Computed values

| Crystal | System | Functional | Remark | Thermochemical threshold energy at 0 K [eV] |
|---|---|---|---|---|
| gas-phase ion-pair formation e⁻ + Sn(OH)(Me-amd) → Sn(OH)⁺ + Me-amd⁻ + e⁻ | Me-amd: N,N'-dimethylacetamidinato | ωB97M-V//ωB97X-D3(BJ) | not checked against measurements | 8.47 |
| dissociative (e,2e) ionization of gas-phase Sn(SiH3) to Sn⁺ and neutral SiH3 | - | B2GP-PLYP-D3(BJ)//ωB97X-D3(BJ) | not checked against measurements | 9.24 |
| F-loss channel forming RuF(CO)2⁻ in DEA to gaseous RuF2(CO)2 | - | B2GP-PLYP-D3(BJ)//ωB97X-D3(BJ) | not checked against measurements; a ground state's spin is unsure | 0.18 |
| electron-impact ion-pair formation from gas-phase SiH(NSi2H6) yielding SiH⁻ and rearranged NSi2H6⁺ | - | PBE0-D3(BJ)//ωB97X-D3(BJ) | not checked against measurements | 9.02 |
| e + SiH(OSiH3) → H + Si(OSiH3)+ + 2e (dissociative ionization, gas phase) | - | r2SCAN-D4//ωB97X-D3(BJ) | not checked against measurements | 9.42 |
| the gas-phase dissociative electron attachment e⁻ + P(SH)3 → P(SH)2⁻ + SH | - | PBE0-D3(BJ)//ωB97X-D3(BJ) | not checked against measurements | 0.95 |
| the gas-phase ion-pair formation e⁻ + HfCp2F2 → HfCp2F⁺ + F⁻ + e⁻ | - | B2GP-PLYP-D3(BJ)//ωB97X-D3(BJ) | not checked against measurements | 8.70 |
| gas-phase reaction e + RuI(CO)3 → CO⁺ + RuI(CO)2 + 2e | - | r2SCAN-D4//ωB97X-D3(BJ) | not checked against measurements | 15.27 |
| the gas-phase dissociative electron attachment e⁻ + Si(tBu)Cl2 → Si(tBu)Cl + Cl⁻ | - | r2SCAN-D4//ωB97X-D3(BJ) | not checked against measurements | 0.19 |
| e + TiF3Cl → F + TiF2Cl+ + 2e (dissociative ionization, gas phase) | - | ωB97M-V//ωB97X-D3(BJ) | not checked against measurements | 14.83 |
| gas-phase dissociative ionization e⁻ + Mo(iPrCp)2H2 → Mo(iPrCp)H2⁺ (rearranged) + iPrCp + 2 e⁻ | - | PBE0-D3(BJ)//ωB97X-D3(BJ) | not checked against measurements | 11.22 |
| gas-phase ion-pair dissociation e⁻ + RhH(CO)3 → Rh(CO)3⁺ + H⁻ + e⁻ | - | r2SCAN-D4//ωB97X-D3(BJ) | not checked against measurements | 10.00 |
| gas-phase electron-impact dissociative ionization C2F5 + e⁻ → F⁺ + CF3CF + 2e⁻ | parent molecule: pentafluoroethyl radical | r2SCAN-D4//ωB97X-D3(BJ) | not checked against measurements | 22.67 |
| gas-phase dissociative electron attachment e⁻ + OsMe → Os + CH3⁻ | - | CCSD(T)//ωB97X-D3(BJ) | not checked against measurements | 2.31 |
| the gas-phase dissociative electron attachment e⁻ + ZnMe(SMe) → ZnMe⁻ + SMe | - | B2GP-PLYP-D3(BJ)//ωB97X-D3(BJ) | not checked against measurements | 2.58 |
| dissociative electron attachment to gas-phase NbF3Cl2 yielding Cl⁻ and NbF3Cl | - | ωB97M-V//ωB97X-D3(BJ) | not checked against measurements | -0.24 |
| gas-phase electron-impact dissociative ionization FeH2(CO) + e⁻ → H⁺ + FeH(CO) + 2e⁻ | - | r2SCAN-D4//ωB97X-D3(BJ) | not checked against measurements; a ground state's spin is unsure | 15.20 |
| gas-phase dissociative attachment (e + GeCl(OH) → OH + GeCl⁻) | - | r2SCAN-D4//ωB97X-D3(BJ) | not checked against measurements | 2.99 |
| gas-phase electron-impact dissociative ionization CoF2Cl + e⁻ → F⁺ + CoFCl + 2e⁻ | - | B2GP-PLYP-D3(BJ)//ωB97X-D3(BJ) | not checked against measurements | 20.13 |
| gas-phase dissociative electron attachment e⁻ + MnMe2 → MnMe + CH3⁻ | - | PBE0-D3(BJ)//ωB97X-D3(BJ) | not checked against measurements; a ground state's spin is unsure | 2.76 |
| dissociative electron attachment to gas-phase InCl(NH3) yielding Cl⁻ and In(NH3) | - | PBE0-D3(BJ)//ωB97X-D3(BJ) | not checked against measurements | 0.99 |
| H-loss channel forming CF2CN⁻ in DEA to gaseous CHF2CN | parent molecule: difluoroacetonitrile | r2SCAN-D4//ωB97X-D3(BJ) | not checked against measurements | 2.03 |
| the gas-phase dissociative electron attachment e⁻ + YFCl2 → YCl2⁻ + F | - | B2GP-PLYP-D3(BJ)//ωB97X-D3(BJ) | not checked against measurements | 5.18 |
| the gas-phase dissociative electron attachment e⁻ + V(OiPr)3 → V(OiPr)2 + OiPr⁻ | - | B2GP-PLYP-D3(BJ)//ωB97X-D3(BJ) | not checked against measurements | 1.77 |
| gas-phase dissociative attachment (e + Rh(CO)(PH3) → PH3 + Rh(CO)⁻) | - | B2GP-PLYP-D3(BJ)//ωB97X-D3(BJ) | not checked against measurements | -0.05 |
| gas-phase dissociative electron attachment e⁻ + AsH2(SMe) → AsH2⁻ + SMe | - | PBE0-D3(BJ)//ωB97X-D3(BJ) | not checked against measurements | 1.28 |
| gas-phase reaction e + AlH2(OH) → OH⁺ + AlH2 + 2e | - | ωB97M-V//ωB97X-D3(BJ) | not checked against measurements | 18.56 |
| gas-phase ion-pair formation e⁻ + MoMe(CO)3 → MoMe(CO)2⁻ + CO⁺ + e⁻ | - | B2GP-PLYP-D3(BJ)//ωB97X-D3(BJ) | not checked against measurements; a ground state's spin is unsure | 14.14 |
| gas-phase ion-pair formation e⁻ + tmeda → (CH3)2NCH2CH2N(CH2)CH3⁺ + H⁻ + e⁻ | parent molecule: tetramethylethylenediamine | r2SCAN-D4//ωB97X-D3(BJ) | not checked against measurements | 8.20 |
| e + SnH2F → H + SnHF+ + 2e (dissociative ionization, gas phase) | - | ωB97M-V//ωB97X-D3(BJ) | not checked against measurements | 10.90 |
| the gas-phase dissociative electron attachment e⁻ + Co(NO) → Co⁻ + NO | - | CCSD(T)//ωB97X-D3(BJ) | not checked against measurements; a ground state's spin is unsure; lacks the spin-orbit correction | 0.22 |
| the gas-phase ion-pair formation e⁻ + Pd(allyl)(OH) → Pd(allyl)⁺ + OH⁻ + e⁻ | - | ωB97M-V//ωB97X-D3(BJ) | not checked against measurements | 7.85 |